At the HISS level, the (100) surface of Ba2CoB2O6 (C2/m) (12.5 Å film) (remark: not the ground state) shows a VBM depth below vacuum of 5.22 eV.

According to r2SCAN meta-GGA, the (100) surface of CaHfS3 (Pnma) (10.4 Å film) has a VBM depth below vacuum of 6.33 eV.

At the HSE06 hybrid DFT level, monoclinic Al5As2Sb3(010) surface (Cm, #8) (4.2-Å-thick slab) shows a VBM depth below vacuum of 5.73 eV.

At the DFT-LDA level, rhombohedral SnGeSeTe(010) surface (R3m, #160) (10.4-Å-thick slab) shows a VBM depth below vacuum of 4.74 eV.

At the HSE06 hybrid DFT level, tetragonal Cs2AuH5(100) surface (I4mm, #107) (9.3-Å-thick slab) shows a VBM depth below vacuum of 3.59 eV.

According to r2SCAN meta-GGA, tetragonal YTOS(101) surface (I4/mmm, #139) (7.4-Å-thick slab) has a VBM depth below vacuum of 5.16 eV.

According to r2SCAN meta-GGA, the (010) surface of LiMgInO3 (Imm2) (4.3 Å film) has a VBM depth below vacuum of 5.56 eV.

According to vdW-DF3-opt1, monoclinic KTlS(100) surface (P21/m, #11) (5.6-Å-thick slab) has a VBM depth below vacuum of 3.62 eV.